Compound & System & Theory & Remark & Result \\
\hline
Si$_{0.5}$Ge$_{0.5}$(100) with OH and H coadsorbed at the Si and Ge sites, respectively, of every dimer, on alternate sides of the row & I atom (bonded to Si of the surface) of reacted SiH2I2 (split into H2ISi (on Ge) and I (on Si)), surface coverage 0.82 nm⁻² & r²SCAN ΔSCF on r²SCAN+rVV10 geometries & its lab check passed, but had no case like this; one random arrangement of the alloy; other products may be lower & BE(I 3d5/2) relative to E$_{vac}$ of the surface prior to adsorption (single-line experimental calibration) 624.23 eV \\
chlorinated rutile TiO2(110), with 2.6 terminal Cl and 2.6 bridging Cl per nm² & C atom (bonded to 2 H, C and S) of intact adsorbed EtSH, surface coverage 0.87 nm⁻² & r²SCAN+rVV10 & - & length of the C–H bond 1.09 Å; r(C-C) 1.52 Å; length of the C–S bond 1.82 Å; vertical distance above the highest heavy atom of the adsorbate-free surface 0.5 Å \\
gaseous NbHEt4 & name: tetraethylhydridoniobium & r²SCAN-D4//ωB97X-D3(BJ) & not checked against measurements & vertical ionisation energy (VIE) 7.96 eV; adiabatic ionization potential with rearrangement of the cation 5.76 eV; vertical electron affinity (VEA) 0.11 eV; adiabatic electron affinity (AEA) 0.78 eV; vertical photodetachment energy of the anion 1.11 eV \\
gas-phase dissociative electron attachment e⁻ + Si(OMe)3(Me-amd) → Si(OMe)3 + Me-amd⁻ & Me-amd: N,N'-dimethylacetamidinato & ωB97M-V//ωB97X-D3(BJ) & not checked against measurements & thermochemical onset at 0 K 2.83 eV \\